DFT results

AuCu7Sn8 (No. 10)
functional: AM05
density of states within about 0.4 eV of the Fermi energy: 0.336 states/eV per atom

YAgAl4Ge2 (No. 166)
functional: DFT (PBEsol)
elastic modulus C33: 147.5 GPa
elastic modulus C44: 46.96 GPa
Poisson's ratio (Hill): 0.272
polycrystalline longitudinal elastic wave velocity vl: 5.506 km s⁻¹
vt (polycrystal): 3.084 km s⁻¹
Debye temperature (elastic): 379.3 K

W2S3Te (No. 10), isolated sheet, layer count 3
functional: TASK
calculated band gap: 1.2 eV

4H-SnS2 (P63mc), Re substituting for Sn, 1 in 8
functional: DFT-LDA
remark: doubtful: it includes the strain energy of another functional's geometry
substitution energy: 0.6 eV

(101) AuGaSe2 surface (No. 84), 17.6 Å thick film
functional: HSEsol
electron affinity (EA): 3.6 eV

(001) aluminum niobate surface (No. 13), 12.2 Å thick film
functional: HSE06 hybrid DFT
surface energy: 1.4 J/m^2

(010) Cd2STe surface (No. 26), 15.0 Å thick film
functional: r2SCAN meta-GGA
calculated lowest direct band-gap energy E_dir: 1.122 eV

γ-trititanium pentoxide, Ru substituting for Ti (site 2 of 2), 1 in every 12 substituted
functional: DFT (PBEsol)
density of states within about 0.4 eV of the Fermi energy: 0.608 states/eV per atom
spin polarization P close to the Fermi level: 5.43 %
total spin magnetic moment of the cell: 0.886 Bohr magnetons
maximum atom-resolved spin moment: 0.113 Bohr magnetons